Calculated properties

optB86b-vdW predicts that a (100) slab of Mo3Ta4 (C2/m, no. 12) (film thickness 10.1 Å) has a work function of 4.30 eV.
DFT (PBEsol) predicts that the point defect Vac_Pd^{0} in Pd2Co (I4/mmm, no. 139) (27 atoms per supercell) has a mean outward shift of the defect site's first shell of neighbours of -0.034 Å and a largest shift of a host atom of 0.081 Å.